Simulation summary

Within RPBE, the coincidence interface of Rh(111) with bcc Ta(110) (CSL-type match of 6:5 surface cells, in-plane rotation 19.5°, Ta strain -0.4% and -2.4%) (remark: not checked against measurements; an idealized interface) is found to have a work of cleaving inside the Rh, leaving its interfacial layer attached of 2.69 J/m².
Within PBEsol ΔSCF on r2SCAN geometries, the (O$_\text{i}$ + H$_\text{i}$) complex in monoclinic hafnium dioxide (charge -1, atom: O with 3 Hf at 2.08 to 2.11 Å and 3 O at 2.29 to 2.61 Å, 2.3 Å from the defect) (remark: such values missed their lab check) is found to have a core-level O 1s binding-energy shift (relative to the same site in the perfect crystal) of -0.69 eV and a core-level O 1s binding-energy shift (relative to the mean over O's sites in the perfect crystal) of -0.93 eV.
Within PBEsol, substitutional N (N_Ni) in the off-centre configuration in NiSi (nickel monosilicide) (No. 62) (remark: not checked against measurements) is found to have a formation energy relative to that of N's most stable site (extreme Ni-rich limit, where a native defect costs no energy) of 0.33 eV, a formation energy relative to that of N's most stable site (extreme Si-rich limit, where a native defect costs no energy) of 0.00 eV and a formation energy relative to that of N's most stable site (chemical potentials midway between their two extremes) of 0.00 eV.
The etch step (*N)SiF3 + COF2(g) → *N(COF) + SiF4(g) (COF2 breaking the last Si-N back bond; once the site has reacted with 2 HF) on amorphous Si$_{3}$N$_{4}$ with 4.3 × 10¹⁴ F/cm² and 4.3 × 10¹⁴ NH/cm² (Si site, reactant r(Si-F) = 1.57, 1.58, 1.58 Å and r(Si-N) = 1.67 Å, rupture of the 1.67 Å bond, A$_{cell}$ = 1.16 nm²) was studied in transition-state theory on HSE06-D3(BJ)//r2SCAN+rVV10 (remark: r2SCAN+rVV10 missed its lab check on barriers; its edge-sharing tetrahedra may be unusually reactive; one patch of a glass that a learned potential made; one site of one small amorphous model; the surface is metastable, as it has a lower form), where its log10 of the rate of crossing the barrier in s⁻¹ (from the gas at 1 Torr, per free site, 25 °C) equals -32.7, its log10 of the rate of crossing the barrier in s⁻¹ (from the gas at 1 Torr, per free site, 250 °C) equals -18.7, its log10 of the rate of crossing the barrier in s⁻¹ (from the gas at 1 Torr, per free site, 600 °C) equals -11.1, its log10 of the rate constant of crossing the barrier in s⁻¹ (from the adsorbed state, 25 °C) equals -28.6, its log10 of the rate constant of crossing the barrier in s⁻¹ (from the adsorbed state, 250 °C) equals -12.1 and its log10 of the rate constant of crossing the barrier in s⁻¹ (from the adsorbed state, 600 °C) equals -3.3.
Within HSE06 on r2SCAN geometries, an O atom (bonded to 3 In and 1 Zn; 3.46 Å from the defect) at interstitial H (charge -1; as a hydroxyl; nearest metals Ga at 2.3 Å, In at 2.4 Å, In at 2.6 Å, Zn at 2.7 Å and In at 2.7 Å) in a-In–Ga–Zn–O with cation ratio In:Ga:Zn = 4:1:1 (remark: such values missed their lab check; a learned potential made the glass; metals trap two of the electrons, and in HSE06 such forms are almost never as stable as charge +1) is found to have a quadrupole coupling C_Q of ¹⁷O of 2.77 MHz.
Within RPBE, grain boundary diffusion of Si along the Σ5 (210)[001] symmetric tilt grain boundary in fcc Cu (remark: the same calculation in r2SCAN missed its lab check) is found to have an energy of the substitutional Si above the most stable state of Si there of 0.00 eV, an energy of the pair of substitutional Si and a vacancy on Cu sites above the most stable state of Si there of 0.30 eV and an energy of the Si interstitial or interstitialcy above the most stable state of Si there of 0.14 eV.
Within r2SCAN, V_O containing one H in amorphous In_2Ga_1Zn_2O_x (q = -1, H–Zn = 1.70 and 1.71 Å, nearest O at 2.62 Å from H) (remark: a learned potential made the glass; this method's wavenumbers just missed their lab check) is found to have a highest harmonic wavenumber of H of 1464 cm-1 and a Bader charge of H of -0.47 e.
the gas-phase dissociative ionization e⁻ + GaMe2(iPr) → GaMe(iPr)⁺ + CH3 + 2 e⁻ was studied in PBE0-D3(BJ)//ωB97X-D3(BJ) (remark: not checked against measurements), where its thermochemical threshold energy at 0 K equals 8.85 eV.
Within r2SCAN+rVV10, an inhibitor layer of pyridine (bound by pyridine → pyridine*) on hydroxylated ($\bar{1}$11) surface of monoclinic ZrO$_{2}$, with 4.5 bridging OH groups per nm² (1.33 nm² surface unit cell, packing density 0.8 molecules/nm²) (remark: this layer may not form) is found to have a highest occupied level of the slab (relative to vacuum) of -5.80 eV and a lowest unoccupied level of the slab (relative to vacuum) of -1.92 eV.
the reaction Ir(C2H4)2(Cp)* + O* → Ir(C2H4)2* + cyclo[CH(O)CHCHCHCH]* on Ir(211) was studied in harmonic transition-state theory on RPBE//rev-vdW-DF2 (remark: only an estimate, as no saddle converged), where its log10 of the forward rate constant in s⁻¹ (200 °C, per site at unit coverages) equals 9.3, its log10 of the forward rate constant in s⁻¹ (300 °C, per site at unit coverages) equals 10.4, its log10 of the forward rate constant in s⁻¹ (400 °C, per site at unit coverages) equals 11.3 and its log10 of the backward rate constant in s⁻¹ (300 °C, per site at unit coverages) equals -3.7.
Within CCSD(T)//ωB97X-D3(BJ), the gas-phase dissociative ionization e⁻ + MoO(OH) → MoO⁺ + OH + 2 e⁻ (remark: not checked against measurements; some of this molecule's thresholds have a large triples correction; a ground state's spin is unsure) is found to have a thermochemical threshold energy at 0 K of 12.44 eV.
Within HSE06, N on O's site in amorphous InGaZnO4 (cooled at 270 K/ps) (mean over sites, Fermi level at the conduction band minimum, against ½N2 and ½O2) (remark: a learned potential made the glass; not checked against measurements, and a related check on crystals missed; a single hole may be bound too weakly) is found to have a formation energy (charge 0) of 4.77 eV.